Calculated properties

rock-salt TmAs [Fm-3m] | PBEsol+SOC | net magnetization: 0.71 μB per atom
Pt₃Ni intermetallic, (100) slab, ~8 Å thick | HSE06 | net magnetization: 0.52 μB per atom
hexagonal Co₅Ni intermetallic [P-62m] | HSE06 (remark: doubtful: the cells may be in different spin or electronic states, so their differences needn't come from the stated change) | net magnetization: 1.68 μB per atom
tetragonal ordered Fe₆GaSi₀.₅Ge₀.₅ [I4/mmm] | LDA | net magnetization: 1.36 μB per atom
monoclinic Ba₂SrIrO₆ (barium strontium iridium oxide) [C2/m] | LDA | net magnetization: 0.19 μB per atom
orthorhombic Mn₅Fe₂Ni₃ intermetallic [Cmmm] | HSE06 | net magnetization: 2.10 μB per atom
tetragonal MgFe₄Sn₆ intermetallic [I-42m] | HISS | net magnetization: 0.93 μB per atom
orthorhombic Fe₃Al₂B₂ (iron aluminum boride) [Cmmm], (110) facet, film thickness 14.2 Å | GGA-PBEsol | net magnetization: 0.37 μB per atom